{"formula": "a-SiO₂ with 4.1 surface OH sites per nm²", "case": "etch step (*O)SiF3 + Cl2(g) → *OCl + SiClF3(g) (Cl2 breaking the last Si-O back bond; once the site has reacted with 1 HF), at the Si atom initially coordinated to three F at 1.56, 1.57 and 1.58 Å and one O at 1.59 Å, breaking the 1.59 Å bond, 1.45 nm² supercell", "xc": "r²SCAN+rVV10", "remark": "one patch of a glass that a learned potential made; one site of one small amorphous model; the surface is metastable, as it has a lower form; charges from the smooth valence density", "Bader effective charge of the reacting O atom at the reaction's saddle point [e]": -1.43, "Bader effective charge of the reacting Si atom at the reaction's saddle point [e]": 3.24}